First-principles data

## In2GaSe2S [P3m1], neutral Se vacancy (site 3 of 4), 36-atom cell, from the pure elements
r²SCAN+D3(BJ) results
remark: doubtful: it includes the strain energy of another functional's geometry
formation enthalpy: 3.56 eV